crystal  system  theory  result
gaseous WH(BH2O)F4  -  ωB97X-D3(BJ)  total dipole moment 3.02 D
gaseous NMe2Pr  name: N,N-dimethylpropylamine  ωB97M-V without VV10//ωB97X-D3(BJ)  permanent dipole moment 0.54 D; isotropic static electronic polarizability 11.3 Å^3
isolated Rh⁰–Ir⁰ atom pair  μ < 0 if Ir is δ−, lowest-energy electronic solution found  scalar-relativistic r2SCAN  permanent dipole moment (PDM) at R = 0.9 Å -1.05 D; permanent dipole moment (PDM) at R = 1 Å -1.09 D; permanent dipole moment (PDM) at R = 1.1 Å -0.58 D; permanent dipole moment (PDM) at R = 1.2 Å -0.26 D; permanent dipole moment (PDM) at R = 1.3 Å 2.09 D; permanent dipole moment (PDM) at R = 1.4 Å 2.17 D
gaseous ZrCp(NMe2)3  -  PBE0-D3(BJ)  permanent dipole moment 0.27 D; HOMO eigenvalue -5.50 eV; computed HOMO-LUMO energy gap 5.17 eV; vibrational zero-point energy 861.6 kJ mol⁻¹; S°(298 K) 606 J/(mol K); calculated harmonic wavenumber of the strongest IR absorption band 984 cm⁻¹
gaseous AlBr3(PH3)  -  PBE0-D3(BJ)  permanent dipole moment 5.34 D; HOMO eigenvalue -7.99 eV; computed HOMO-LUMO energy gap 7.01 eV; vibrational zero-point energy 80.8 kJ mol⁻¹; S°(298 K) 415 J/(mol K); calculated harmonic wavenumber of the strongest IR absorption band 480 cm⁻¹
gaseous Sr(C5Me5)2  -  PBE0-D3(BJ)  permanent dipole moment 2.30 D; HOMO eigenvalue -5.14 eV; computed HOMO-LUMO energy gap 4.13 eV; vibrational zero-point energy 1156.8 kJ mol⁻¹; S°(298 K) 752 J/(mol K); calculated harmonic wavenumber of the strongest IR absorption band 3021 cm⁻¹
an isolated pair of neutral Na and Ar atoms  lowest electronic state found, positive if the Ar end is positive  scalar-relativistic r2SCAN  permanent dipole moment (PDM) at R = 0.125 Å 4.19 D; permanent dipole moment (PDM) at R = 0.15 Å 4.17 D; permanent dipole moment (PDM) at R = 0.2 Å 4.27 D; permanent dipole moment (PDM) at R = 0.25 Å 4.53 D; permanent dipole moment (PDM) at R = 0.3 Å 2.25 D; permanent dipole moment (PDM) at R = 0.35 Å 0.78 D
isolated Mn⁰–Zn⁰ atom pair  μ < 0 if Zn is δ−, lowest-energy electronic solution found  scalar-relativistic r2SCAN  permanent dipole moment (PDM) at R = 1.2 Å -3.70 D; permanent dipole moment (PDM) at R = 1.3 Å -3.13 D; permanent dipole moment (PDM) at R = 1.4 Å -3.14 D; permanent dipole moment (PDM) at R = 1.5 Å -3.04 D; permanent dipole moment (PDM) at R = 1.6 Å -0.59 D; permanent dipole moment (PDM) at R = 1.8 Å -0.68 D
gaseous GeF4(py)  name: tetrafluoro(pyridine)germanium  ωB97M-V without VV10//ωB97X-D3(BJ)  permanent dipole moment 8.85 D
gaseous VBr  name: vanadium monobromide  ωB97M-V without VV10//ωB97X-D3(BJ)  permanent dipole moment 4.88 D
an isolated pair of neutral Mg and In atoms  lowest electronic state found, positive if the In end is positive  scalar-relativistic r2SCAN  permanent dipole moment (PDM) at R = 1.1 Å -0.72 D; permanent dipole moment (PDM) at R = 1.2 Å -0.80 D; permanent dipole moment (PDM) at R = 1.3 Å -0.90 D; permanent dipole moment (PDM) at R = 1.4 Å -1.01 D; permanent dipole moment (PDM) at R = 1.5 Å -1.13 D; permanent dipole moment (PDM) at R = 1.6 Å -1.25 D
gaseous SiF(OSiH3)3  -  ωB97X-D3(BJ)  total dipole moment 2.32 D
isolated S⁰–Ga⁰ atom pair  μ < 0 if Ga is δ−, lowest-energy electronic solution found  scalar-relativistic r2SCAN  permanent dipole moment (PDM) at R = 1.1 Å 0.02 D; permanent dipole moment (PDM) at R = 1.2 Å 0.28 D; permanent dipole moment (PDM) at R = 1.3 Å 0.60 D; permanent dipole moment (PDM) at R = 1.4 Å 0.94 D; permanent dipole moment (PDM) at R = 1.5 Å 1.31 D; permanent dipole moment (PDM) at R = 1.6 Å 1.67 D
gaseous Mn(CO)5I  from the crystal with space group Cmcm, 2 formula units per primitive cell  rev-vdW-DF2  permanent dipole moment 1.92 D; harmonic wavenumber of the lowest-frequency vibrational mode 58 cm⁻¹; average Mn–I bond length 2.705 angstrom; average Mn–C bond length 1.841 angstrom
gaseous HfClF3  -  ωB97X-D3(BJ)  total dipole moment 0.05 D
gaseous cyclopentanone  -  ωB97M-V without VV10//ωB97X-D3(BJ)  permanent dipole moment 3.25 D; isotropic static electronic polarizability 9.10 Å^3